CaAs2O6 [P-31m] by r²SCAN+rVV10 => formation energy -2.00 eV atom⁻¹